First-principles data

An O atom (of a hydroxyl; neighbours Ga at 1.97 Å (which has 5 O), Ga at 1.99 Å (5 O), Zn at 2.37 Å (5 O); H at 0.990 Å; 0.99 Å from the defect) at interstitial H (charge +1; as a hydroxyl; nearest metals Ga at 2.3 Å, Ga at 2.5 Å, Ga at 2.5 Å, In at 2.6 Å and Zn at 3.0 Å) in a-InGaZnO (In:Ga:Zn = 2:2:1) was studied in r2SCAN with a full core hole (remark: such values missed their lab check; a learned potential made the glass), where its O K-edge XAS onset shift vs. the same atom in the defect-free structure equals 1.94 eV and its ΔE$_{centroid}$ (O K-edge XAS, relative to the same atom without the defect) equals 0.84 eV.
An O atom (bonded to 2 In and 2 Zn; 2.82 Å from the defect) at interstitial H (charge -1; as H on metal; nearest metals Zn at 1.6 Å, In at 1.9 Å, Zn at 2.2 Å, In at 3.2 Å and In at 3.2 Å) in amorphous indium zinc oxide with an atomic In:Zn ratio of 1:1 was studied in LAK on r2SCAN geometries (remark: such values missed their lab check; a learned potential made the glass; usually not the lowest form at this charge), where its ¹⁷O C_Q equals 1.70 MHz.
Within PBEsol ΔSCF on r2SCAN+rVV10 geometries, a Hf atom (in C8H25HfN4; bonded to 4 N, and to 2 F of the surface) of reacted Hf(NMe2)4 (turned into C8H25HfN4 (with H from the slab, on F)) on GaN(10-10), with one F on each top Ga and one H on each top N (at a coverage of 1.01/nm²) (remark: its lab check passed, but had no case like this; its calibration, in a metal, may not carry over; other products may be lower; less sure for a transition metal in a compound) is found to have a Hf 4f7/2 core ionization energy (relative to the vacuum level of the surface with no adsorbate, calibrated using one experimental peak) of 21.46 eV.
An O atom (neighbours Ga at 1.90 Å (which has 4 O), Ga at 1.91 Å (4 O), Ga at 1.93 Å (4 O); 2.78 Å from the defect) at an O vacancy (charge 0; the missing O was bonded to 2 Ga and 1 Zn; nearest metals Ga at 1.7 Å, Zn at 1.7 Å, Ga at 2.4 Å, Ga at 3.2 Å and Ga at 3.5 Å) in amorphous gallium zinc oxide with an atomic Ga:Zn ratio of 2:1 was studied in LAK ΔSCF on r2SCAN geometries (remark: not checked against measurements; a learned potential made the glass), where its O 1s core-level shift (CLS) from the mean O binding energy in the pristine film equals 0.86 eV.
the reaction (EtCp)* + O* → cyclo[C(CH2CH2)CHCHCHCH]* + OH* on Ir(100) was studied in r2SCAN+rVV10//rev-vdW-DF2 (remark: not checked against measurements), where its reaction energy with each species adsorbed separately equals -0.65 eV.
Within DFT-r2SCAN, an O atom (bonded to 3 In and 1 Ga; 2.83 Å from the defect) at interstitial H (charge -1; as a hydroxyl; nearest metals In at 2.6 Å, In at 2.6 Å, Ga at 2.7 Å, In at 2.7 Å and Ga at 3.0 Å) in a-InGaZnO (In:Ga:Zn = 3:2:1) (remark: such values missed their lab check; a learned potential made the glass; it may ionize in a larger cell; metals trap two of the electrons, and in HSE06 such forms are almost never as stable as charge +1) is found to have a ¹⁷O C_Q of 1.95 MHz and a η (EFG) of 0.82.
Within LAK on r2SCAN geometries, a Zn atom (bonded to 4 O; 2.63 Å from the defect) at interstitial H (charge +1; as a hydroxyl; nearest metals Zn at 2.5 Å, Zn at 2.6 Å, Zn at 2.6 Å, Zn at 2.7 Å and Zn at 2.9 Å) in amorphous In-Zn oxide (In:Zn = 1:2) (remark: such values missed their lab check; a learned potential made the glass) is found to have a C_Q(⁶⁷Zn) of 23.0 MHz.
Within ωB97M-V//ωB97X-D3(BJ), the gas-phase ligand exchange MoH2(EtCp)2 + AlH3 → MoH3(EtCp) + AlH2(EtCp) (remark: not checked against measurements) is found to have a ΔH$_{rxn}$ at 298 K of 233.8 kJ mol⁻¹, a molar Gibbs energy change on reaction at 100 °C and a pressure of 1 bar of 200.5 kJ mol⁻¹, a molar Gibbs energy change on reaction at 200 °C and a pressure of 1 bar of 191.0 kJ mol⁻¹, a molar Gibbs energy change on reaction at 300 °C and a pressure of 1 bar of 181.4 kJ mol⁻¹ and a molar Gibbs energy change on reaction at 400 °C and a pressure of 1 bar of 171.5 kJ mol⁻¹.
Within rev-vdW-DF2//r2SCAN+rVV10, the etch step SF4(g) → F (on 1 Ge) + SF3 (on 1 Ge) (SF4 breaking its S-F bond) on bare Ge(111), with adatoms and rest atoms (2×2) (1.66 nm² cell) (remark: not checked against measurements) is found to have an activation energy from the adsorbed state of 0.06 eV, an E$_{TS}$ (relative to separated reactants) of -0.39 eV, a backward activation energy E$_{a}$,b of 1.67 eV and an E$_{a}$,overall (largest value of later-state energy minus earlier-state energy) of 0.06 eV.
the aqueous cleavage of the Y-O bond of Y(OH)F(H2O)-OY(OH)2(H2O) (a cluster model of Y2O3) by HCl (3 further explicit waters, etchant at 1 mol/L, its parts already together, a path on which the metal first binds the new group) was studied in PBE0-D3(BJ)/SMD//B3LYP-D4 (remark: this method missed its lab check; the metal has fewer neighbors than in many solids, so may react far more easily than its film; the metal may hold too few waters; ωB97M-V's barriers on metals are below measured ones; forms with a further bridge, which can be much lower, were left out), where its Gibbs free energy barrier at 25 °C (largest rise from the reactants or any preceding minimum) equals 46.4 kJ mol⁻¹ and its lg(k/s⁻¹) per bond from Eyring theory at 25 °C and c(preassociated etchant) = 1 mol/L equals 4.7.
Within LAK on r2SCAN geometries, a Zn atom (bonded to 4 O at 1.95 to 2.16 Å) in amorphous indium zinc oxide with an atomic In:Zn ratio of 1:3 (defect-free, melt-quenched sample 5) (remark: such values missed their lab check; a learned potential made the glass) is found to have a C_Q(⁶⁷Zn) of 26.5 MHz.
Within PBEsol ΔSCF on r2SCAN+rVV10 geometries, a surface W atom (bonded to 2 O and 10 W, and to Cl of the adsorbate; 1.1 Å below the adsorbate-free surface's top heavy atom) beside reacted SiMe3Cl (split into C3H9Si (on O) and Cl (on W)) on W(110), with half a layer of O in threefold hollows (2×1) (coverage 0.88 per nm²) (remark: its lab check passed, but had no case like this; other products may be lower) is found to have an E$_{B}$(W 4f7/2) (E$_{F}$ = 0, calibrated to one experimental line) of 31.82 eV and an E$_{B}$(W 4f7/2) − E$_{B}$(substrate W 4f7/2) of 0.43 eV.
The recoil ejection of Cl from the surface of reconstructed, initially unterminated m-HfO$_{2}$(001) with 2 Cl substituting for each O (0.9 per nm²) (topmost Cl, bonded to 1 surface Hf atom, initial velocity along the outward normal, 1.06 nm² supercell, T = 0 K) was studied in RPBE on r2SCAN geometries (remark: not checked against measurements), where its unrelaxed binding energy of Cl (cost of removal as a neutral atom, all atoms fixed) equals 5.17 eV.
Within r2SCAN+rVV10//rev-vdW-DF2, atomic I adsorbed on Co/Si-terminated CoSi(100) precovered with 1.9 (Cp) per nm² (1.56 nm² cell) (remark: the same calculation in rev-vdW-DF2 missed its lab check on clean surfaces; the slab's lower magnetic state isn't used) is found to have an energy of adsorption (negative = exothermic) of -2.87 eV.
the gas-phase ion-pair formation e⁻ + TiF2(NMe2) → TiF2⁻ + NMe2⁺ (rearranged) + e⁻ was studied in B2GP-PLYP-D3(BJ)//ωB97X-D3(BJ) (remark: not checked against measurements), where its 0 K thermochemical limit for the reaction equals 8.46 eV.
Within DFT-r2SCAN, Zr_Si near the o-Hf$_{0.5}$Zr$_{0.5}$O$_{2}$(100)/a-SiO$_{2}$ interface (interface 1, depth 1.5 Å into a-SiO$_{2}$, 4 oxygen neighbors) (remark: one site in one model; shallow levels aren't counted) is found to have a stable charge across the gap of orthorhombic Hf0.5Zr0.5O2 of 0.00 e.